Calculated properties

| Formula | Symmetry | Case | Functional | Result |
|---|---|---|---|---|
| rhombohedral cobalt aluminum silicide (Co₄AlSi₃) | No. 146 | - | r²SCAN | bulk modulus B0 214 GPa |
| Ti3IrO | Cmcm | - | r²SCAN | bulk modulus B0 207 GPa |
| La2RhTaO7 | Imma | - | r²SCAN | density 7.56 g/cc; energy relative to the most stable decomposition products 56 meV per atom; E_coh per atom 6.69 eV per atom |
| rhombohedral cadmium nickel fluoride (CdNi₃F₈) | No. 148 | - | r2SCAN+U | density 5.54 g/cc; energy relative to the most stable decomposition products 34 meV per atom |
| Sr3GaTe4 | R-3m | Te vacancy | r2SCAN, against HSE06's band edges | defect donor level below the conduction band edge 1.14 eV; depth of the defect's deepest level from the nearer band edge 0.61 eV |
| Ta7Tl2C6 | P-3m1 | - | r²SCAN | density 14.48 g/cc; E_coh per atom 7.55 eV per atom; total density of states (TDOS) at EF 0.264 per eV per atom |
| monoclinic yttrium chromium oxide (Y₂CrO₆) | No. 15 | - | HSE06 | calculated E_gap 3.14 eV |
| K7LiSi8 | Pa-3 | - | the study of doping limits (r2SCAN, against HSE06's band edges) | n-type dopability limit below the conduction-band minimum (CBM) -0.01 eV |